AuCe₄N₄Br₃ (Amm2) | r2SCAN shifted to the HSE06 gap | refractive index along the a axis at 589 nm 4.15 | refractive index for 589 nm light polarised parallel to the b-axis 4.16 | refractive index for 589 nm light polarised parallel to the c-axis 3.97
MnSr₂BaCl₈ (P2/m) | r2SCAN+U+rVV10 shifted to the HSE06 gap | refractive index n for 589 nm light polarised at 19° to the c axis 1.69 | principal refractive index at 589 nm (19° from a) 1.70 | refractive index for 589 nm light polarised parallel to the b-axis 1.72
WKCl₆ (C2/c) | r2SCAN+U+rVV10 shifted to the HSE06 gap | refractive index n for 589 nm light polarised at 13° to the c axis 2.21 | refractive index for 589 nm light polarised parallel to the b-axis 2.28 | principal refractive index at 589 nm (19° from a) 2.47
Bi₂PdRuHf₂ (I4̄2d) | r2SCAN shifted to the HSE06 gap + SOC | ordinary index no at 589 nm (E ⊥ c) 5.19 | refractive index for 589 nm light polarised parallel to the c-axis 5.25
Np₂PaCs₂S₆ (C2/m) | r2SCAN+rVV10 shifted to the HSE06 gap | refractive index at 589 nm nearly normal to the ab plane 2.11 | principal refractive index at 589 nm (4° from a) 2.43 | refractive index for 589 nm light polarised parallel to the b-axis 2.86
GaO (P4₁2₁2) | r2SCAN shifted to the HSE06 gap | ordinary index no at 589 nm (E ⊥ c) 1.91 | refractive index for 589 nm light polarised parallel to the c-axis 2.01
YSr₂LiTe₄ (P2/m) | r2SCAN+rVV10 shifted to the HSE06 gap | refractive index n for 589 nm light polarised at 45° to the c axis 2.76 | refractive index for 589 nm light polarised parallel to the b-axis 2.82 | principal refractive index at 589 nm (26° from a) 2.89
CdLaSbO (P4/nmm) | r2SCAN shifted to the HSE06 gap | ordinary index no at 589 nm (E ⊥ c) 3.97 | refractive index for 589 nm light polarised parallel to the c-axis 3.77